First-principles data

We ran a collision-limit estimate on PBE0-D3(BJ) on the gas-phase reaction YCl3(NCMe) → YCl3 + MeCN (NCMe: acetonitrile) (remark: not checked against measurements) and found that its log10 of an upper bound on the high-pressure rate constant in s⁻¹ (200 °C) is 2.8.

We ran a collision-limit estimate on CCSD(T)//PBE0-D3(BJ) on the gas-phase reaction AlMeCl2(NMe3) → AlMeCl2 + NMe3 (remark: not checked against measurements) and found that its log10 of an upper bound on the high-pressure rate constant in s⁻¹ (200 °C) is 1.7, its log10 of an upper bound on the high-pressure rate constant in s⁻¹ (300 °C) is 4.7 and its log10 of an upper bound on the high-pressure rate constant in s⁻¹ (400 °C) is 6.8.

We ran a collision-limit estimate on CCSD(T)//PBE0-D3(BJ) on the gas-phase reaction Hf(NCO)(OMe)3 → Hf(OMe)3 + NCO (remark: not checked against measurements) and found that its log10 of an upper bound on the high-pressure rate constant in s⁻¹ (200 °C) is -38.8, its log10 of an upper bound on the high-pressure rate constant in s⁻¹ (300 °C) is -28.6 and its log10 of an upper bound on the high-pressure rate constant in s⁻¹ (400 °C) is -21.4.

When the gas-phase reaction Fe(CO)4(CNMe) → Fe(CO)4 + CNMe (CNMe: methyl isocyanide) is calculated with a collision-limit estimate on r2SCAN-D4//PBE0-D3(BJ) (remark: not checked against measurements; a ground state's spin is unsure), the log10 of an upper bound on the high-pressure rate constant in s⁻¹ (200 °C) is -2.8 and the log10 of an upper bound on the high-pressure rate constant in s⁻¹ (300 °C) is 1.1.

When the gas-phase reaction Ga(Me-amd)3 → Ga(Me-amd)2 + Me-amd (Me-amd: N,N'-dimethylacetamidinato) is calculated with a collision-limit estimate on ωB97M(2)//PBE0-D3(BJ) (remark: not checked against measurements), the log10 of an upper bound on the high-pressure rate constant in s⁻¹ (200 °C) is -19.4, the log10 of an upper bound on the high-pressure rate constant in s⁻¹ (300 °C) is -12.3 and the log10 of an upper bound on the high-pressure rate constant in s⁻¹ (400 °C) is -7.3.

When the gas-phase reaction LaCp2(hmds) → LaCp2 + hmds (hmds: bis(trimethylsilyl)amido) is calculated with a collision-limit estimate on r2SCAN-D4//PBE0-D3(BJ) (remark: not checked against measurements), the log10 of an upper bound on the high-pressure rate constant in s⁻¹ (200 °C) is -26.3, the log10 of an upper bound on the high-pressure rate constant in s⁻¹ (300 °C) is -17.8 and the log10 of an upper bound on the high-pressure rate constant in s⁻¹ (400 °C) is -11.8.

We ran a collision-limit estimate on ωB97M(2)//PBE0-D3(BJ) on the gas-phase reaction TaF5(PH3) → TaF5 + PH3 (remark: not checked against measurements) and found that its log10 of an upper bound on the high-pressure rate constant in s⁻¹ (200 °C) is 10.3, its log10 of an upper bound on the high-pressure rate constant in s⁻¹ (300 °C) is 11.4 and its log10 of an upper bound on the high-pressure rate constant in s⁻¹ (400 °C) is 12.2.

When the gas-phase reaction V(iPr)4 → V(iPr)3 + iPr is calculated with a collision-limit estimate on ωB97M-V//PBE0-D3(BJ) (remark: not checked against measurements), the log10 of an upper bound on the high-pressure rate constant in s⁻¹ (200 °C) is 0.1.

We ran a collision-limit estimate on CCSD(T)//PBE0-D3(BJ) on the gas-phase reaction Mn(CF3)(CO)5 → Mn(CF3)(CO)4 + CO (remark: not checked against measurements) and found that its log10 of an upper bound on the high-pressure rate constant in s⁻¹ (200 °C) is 1.7, its log10 of an upper bound on the high-pressure rate constant in s⁻¹ (300 °C) is 4.6 and its log10 of an upper bound on the high-pressure rate constant in s⁻¹ (400 °C) is 6.7.

We ran a collision-limit estimate on ωB97M-V//PBE0-D3(BJ) on the gas-phase reaction In(C5Me5) → In + C5Me5 (remark: not checked against measurements; spin-orbit coupling is treated only roughly) and found that its log10 of an upper bound on the high-pressure rate constant in s⁻¹ (200 °C) is -13.1, its log10 of an upper bound on the high-pressure rate constant in s⁻¹ (300 °C) is -7.9 and its log10 of an upper bound on the high-pressure rate constant in s⁻¹ (400 °C) is -4.3.

We ran a collision-limit estimate on PBE0-D3(BJ) on the gas-phase reaction Ru(iPr-amd)2(CO)2 → Ru(iPr-amd)(CO)2 + iPr-amd (iPr-amd: N,N'-diisopropylacetamidinato) (remark: not checked against measurements) and found that its log10 of an upper bound on the high-pressure rate constant in s⁻¹ (400 °C) is -0.5.

When the gas-phase reaction CuCp(PH3) → CuCp + PH3 is calculated with a collision-limit estimate on ωB97M(2)//PBE0-D3(BJ) (remark: not checked against measurements), the log10 of an upper bound on the high-pressure rate constant in s⁻¹ (200 °C) is -4.6, the log10 of an upper bound on the high-pressure rate constant in s⁻¹ (300 °C) is -0.7 and the log10 of an upper bound on the high-pressure rate constant in s⁻¹ (400 °C) is 2.0.

When the gas-phase reaction [IrCl(CO)2]2 → 2 IrCl(CO)2 is calculated with a collision-limit estimate on CCSD(T)//PBE0-D3(BJ) (remark: not checked against measurements), the log10 of an upper bound on the high-pressure rate constant in s⁻¹ (200 °C) is -7.1, the log10 of an upper bound on the high-pressure rate constant in s⁻¹ (300 °C) is -2.4 and the log10 of an upper bound on the high-pressure rate constant in s⁻¹ (400 °C) is 0.8.

When the gas-phase reaction Nb(SiH3)F4 → NbF4 + SiH3 is calculated with a collision-limit estimate on ωB97M-V//PBE0-D3(BJ) (remark: not checked against measurements), the log10 of an upper bound on the high-pressure rate constant in s⁻¹ (200 °C) is -0.9, the log10 of an upper bound on the high-pressure rate constant in s⁻¹ (300 °C) is 2.4 and the log10 of an upper bound on the high-pressure rate constant in s⁻¹ (400 °C) is 4.7.

When the gas-phase reaction Rh(Me-amd)(C2H4)2 → Rh(Me-amd)(C2H4) + C2H4 (Me-amd: N,N'-dimethylacetamidinato) is calculated with a collision-limit estimate on ωB97M(2)//PBE0-D3(BJ) (remark: not checked against measurements), the log10 of an upper bound on the high-pressure rate constant in s⁻¹ (200 °C) is -0.2.

We ran a collision-limit estimate on PBE0-D3(BJ) on the gas-phase reaction Ru(CO)4(py) → Ru(CO)4 + pyridine (py: pyridine) (remark: not checked against measurements) and found that its log10 of an upper bound on the high-pressure rate constant in s⁻¹ (200 °C) is 6.9.

We ran a collision-limit estimate on CCSD(T)//PBE0-D3(BJ) on the gas-phase reaction NiCl2(tmeda) → NiCl2 + tmeda (tmeda: tetramethylethylenediamine) (remark: not checked against measurements; the program warned about an electronic state) and found that its log10 of an upper bound on the high-pressure rate constant in s⁻¹ (200 °C) is -9.4, its log10 of an upper bound on the high-pressure rate constant in s⁻¹ (300 °C) is -4.6 and its log10 of an upper bound on the high-pressure rate constant in s⁻¹ (400 °C) is -1.2.

When the gas-phase reaction MgCpMe → MgCp + Me is calculated with a collision-limit estimate on ωB97M-V//PBE0-D3(BJ) (remark: not checked against measurements), the log10 of an upper bound on the high-pressure rate constant in s⁻¹ (200 °C) is -14.1, the log10 of an upper bound on the high-pressure rate constant in s⁻¹ (300 °C) is -8.6 and the log10 of an upper bound on the high-pressure rate constant in s⁻¹ (400 °C) is -4.7.

We ran a collision-limit estimate on r2SCAN-D4//PBE0-D3(BJ) on the gas-phase reaction [ZnHMe]2 → 2 ZnHMe (remark: not checked against measurements) and found that its log10 of an upper bound on the high-pressure rate constant in s⁻¹ (200 °C) is 11.1, its log10 of an upper bound on the high-pressure rate constant in s⁻¹ (300 °C) is 12.1 and its log10 of an upper bound on the high-pressure rate constant in s⁻¹ (400 °C) is 12.7.

We ran a collision-limit estimate on CCSD(T)//PBE0-D3(BJ) on the gas-phase reaction Ti(NHMe)(OMe)3 → Ti(OMe)3 + NHMe (remark: not checked against measurements) and found that its log10 of an upper bound on the high-pressure rate constant in s⁻¹ (200 °C) is -15.7, its log10 of an upper bound on the high-pressure rate constant in s⁻¹ (300 °C) is -9.6 and its log10 of an upper bound on the high-pressure rate constant in s⁻¹ (400 °C) is -5.3.

When the gas-phase reaction GaMe2(CF3) → GaMe(CF3) + Me is calculated with a collision-limit estimate on CCSD(T)//PBE0-D3(BJ) (remark: not checked against measurements), the log10 of an upper bound on the high-pressure rate constant in s⁻¹ (200 °C) is -17.7, the log10 of an upper bound on the high-pressure rate constant in s⁻¹ (300 °C) is -11.5 and the log10 of an upper bound on the high-pressure rate constant in s⁻¹ (400 °C) is -7.1.

We ran a collision-limit estimate on ωB97M-V//PBE0-D3(BJ) on the gas-phase reaction Co(Me-amd)2 → Co(Me-amd) + Me-amd (Me-amd: N,N'-dimethylacetamidinato) (remark: not checked against measurements; a ground state's spin is unsure) and found that its log10 of an upper bound on the high-pressure rate constant in s⁻¹ (200 °C) is -23.7, its log10 of an upper bound on the high-pressure rate constant in s⁻¹ (300 °C) is -16.0 and its log10 of an upper bound on the high-pressure rate constant in s⁻¹ (400 °C) is -10.6.